amorphous InGaZnO₄ quenched at 3 K/ps, Ga atom (neighbours O at 1.91, 1.92, 2.01 and 2.03 Å; H at 1.61 Å; nearest metal Ga at 2.93 Å; 1.61 Å from the defect) at an O vacancy holding two H (charge +2; as one H on metal and a hydroxyl; the missing O was bonded to 3 Ga; nearest metals Ga at 1.6 Å, Ga at 2.1 Å, Ga at 2.7 Å, Ga at 2.9 Å and In at 3.4 Å) by LAK on r2SCAN geometries (remark: such values missed their lab check; a learned potential made the glass; includes a lasting rearrangement of the glass) → nuclear quadrupole coupling constant C_Q of ⁷¹Ga -24.4 MHz, EFG asymmetry parameter η 0.50
amorphous In-Ga-Zn-O (In:Ga:Zn = 4:2:3), O atom (of a hydroxyl; neighbours Zn at 2.09 Å (which has 5 O), In at 2.18 Å (6 O), In at 2.34 Å (6 O); H at 0.994 Å; 0.99 Å from the defect) at interstitial H (charge +1; as a hydroxyl; nearest metals Zn at 2.3 Å, In at 2.6 Å, In at 2.6 Å, Zn at 2.6 Å and In at 3.0 Å) by LAK on r2SCAN geometries (remark: such values missed their lab check; a learned potential made the glass; the structure isn't a minimum in HSE06; includes a lasting rearrangement of the glass) → nuclear quadrupole coupling constant C_Q of ¹⁷O -4.98 MHz, EFG asymmetry parameter η 0.22
isolated slab of 6 cation layers cleaved from bulk rutile SnO₂ (P42/mnm) along the (101) plane, HF coverage of 3 per 27 Å² on each side by LDA on r2SCAN+rVV10 geometries (remark: not checked against measurements; some molecules are loosely bound and turn easily; sensitive to the arrangement of H) → unsigned vacuum potential jump ΔV_vac between opposite faces 0.00 eV
bare W(110), reaction Hf(OiPr)4 → C12H27HfO4* + H* (by C-H scission; Hf(OiPr)4 = tetraisopropoxohafnium) at a full inhibitor layer of bis(dimethylamino)dimethylsilane (bound by SiMe2(NMe2)2 → SiC4H12N* + C2H6N*; 1.3 per nm²), 1.48 nm² cell by r2SCAN+rVV10 (remark: an unconfirmed saddle; the inhibitors move aside, over an unknown barrier) → transition-state Bader charge of the reacting C atom -0.25 e, transition-state Bader charge of the reacting H atom -0.15 e
the gas-phase reaction Hf(CH3)2Cp2 + cyclo[OSiH2OSiH2OSiH2] → Hf(OSiH2OSiH2OSiH2CH3)(CH3)Cp2, second reactant: a molecular model of a siloxane ring of three Si; surface modeled: silica by PW6B95-D3(BJ)//ωB97X-D3(BJ) (remark: not checked against measurements) → enthalpic barrier at 298 K from infinitely separated reactants along the singlet reaction path 53.3 kJ mol⁻¹
the gas-phase dissociation Ta(NtBu)(OH)3⁺ → Ta(OH)3⁺ + NtBu by ωB97M-V//ωB97X-D3(BJ) (remark: not checked against measurements) → dissociation energy D_0 4.03 eV
Ir(111) with a quarter monolayer of O adsorbed at fcc hollows in a (2×2) pattern, O atom (bonded to C, and to Ir of the surface) of intact adsorbed acetone, adsorbed at an areal density of 0.98/nm² by PBEsol ΔSCF on r2SCAN+rVV10 geometries → Fermi-referenced O 1s XPS binding energy calibrated to a single measured peak 532.01 eV
MeOH adsorbed on Si(100)-(2×1), with one NH2 and one H on each dimer, and every NH2 on the same side of the row, undissociated, 0.85 molecules/nm² by r2SCAN+rVV10 (remark: not checked against measurements) → ΔE_ads (negative means binding) -0.60 eV
splitting of the Si–Si bond of the Si model cluster SiH₃-SiH₃ on reaction with the HF₂⁻ anion under aqueous conditions, 3 additional explicit water molecules, 1 M etchant, associative mechanism by LC-ωPBE-D3(BJ)/SMD//B3LYP-D4 (remark: this method missed its lab check; the change with temperature is unreliable) → base-10 logarithm of the per-bond Eyring rate in s⁻¹ at 80 °C and an etchant concentration of 1 mol L⁻¹ -5.0
a shorted capacitor of wurtzite GaN (0001) between N-ended HfN(111) electrodes, 8 cation planes thick, rock-salt HfN strained to fit the film, abrupt single-domain model by RPBE on r2SCAN+rVV10 geometries (remark: not checked against measurements; an electrode reconstructed; sensitive to the k-mesh; a band edge is near the Fermi level in r2SCAN+rVV10, so carriers may spill into the film) → normal component of the electric field within the film (negative if directed against the polarisation) 1.9 MV/cm
gaseous GaS⁺, cation of: gallium monosulfide by ωB97M-V//ωB97X-D3(BJ) → spin degeneracy of the electronic ground state 3
Al in Fm-3m, No. 225, freestanding 0.69 nm (111) film, thickness of 3 atomic planes by RPBE on rescaled r2SCAN geometries (remark: not checked against measurements) → excess energy with respect to bulk at 0 K 0.212 eV atom⁻¹, excess energy normalized by the nominal surface area at 0 K 0.71 J/m2
neutral aqueous hydrolysis of Si(SiH₃)F₂-H (a molecular model of silicon) at the Si–H bond, +3 explicit H2O, pure H2O, associative, not the lowest path found by ωB97M-V/SMD//B3LYP-D4 (remark: this method missed its lab check) → Gibbs free energy barrier at 25 °C (largest rise from the reactants or any preceding minimum) 68.7 kJ mol⁻¹
β-Si₃N₄(0001) (NH₂: 6.0 nm⁻², NH: 6.0 nm⁻²), etch step (*N)2(*NH)Si(SH) + HF(g) + H2O(g) → (*N)2(*NH)SiF + H2O(g) + H2S(g) (HF replacing SH, with H2O as the proton's relay), A_cell = 1.50 nm² by r2SCAN+rVV10 → ZPE correction to E_TS (referenced to the separated reactants) 0.15 eV, zero-point contribution to ΔE_rxn from separated reactants to separated products -0.03 eV
NiSi in Pnma, No. 62, (100)-oriented surface, MnP-type structure, axes b < a < c, 15.3 Å slab, cut between atomic planes 0.87 Å apart, with Ni outermost on one side and Si on the other, reconstructed in a cell of 5.56 × 6.69 Å, on the side cut with Ni outermost, for the Ni atom 0.50 Å below the outermost atom by DFT-r2SCAN (remark: r2SCAN probably overstates the clean faces' magnetism) → partial charge from Bader analysis -0.35 e, shortest Ni-Si interatomic distance 2.204 Å
B at the bcc Mo Σ5 (310)[001] symmetric tilt GB, one solute per 0.78 nm² of boundary area by DFT-r2SCAN (remark: not checked against measurements) → E_seg^FS (interstitial site in bulk Mo → most stable site on either fracture surface, negative = bound) -2.98 eV